{"compound": "monoclinic Bi₂PtBa₂", "space_group": "C2/m", "method": "r2SCAN+rVV10", "density of states at the Fermi level [per eV per atom]": 0.41}